Computed values

When HgGaPaO5 [C2/c, #15] is calculated with r²SCAN, the Vzz at the Pa nucleus is 15.7 ×10²¹ V/m² and the Pa-site field-gradient asymmetry parameter is 0.46. When FrK2CoO2 [I4/mmm, #139] is calculated with r2SCAN+SOC, the MAE/V is -0.62 MJ/m³ and the magnetocrystalline anisotropy (MCA) is -0.53 meV per magnetic atom. When Pt4Cu3Al [I4/mmm, #139] is calculated with r²SCAN, the Vzz at the Pt nucleus is 11.8 ×10²¹ V/m² and the Pt-site field-gradient asymmetry parameter is 0.79. We ran r²SCAN on VO (vanadium monoxide) [Pmmn, #59] and found that its minimum spin-wave velocity is 23 km s⁻¹.